Simulation summary

Crystal; System; Functional; Half the switched polarization along c [μC cm⁻²]
wurtzite GaN with Gd on 16.7% of the cation sites; (0001) film at -3% biaxial strain, one quasi-random Ga40Gd8N48 cell, uniform polarization reversal through the layered hexagonal structure; DFT-r2SCAN; 133.7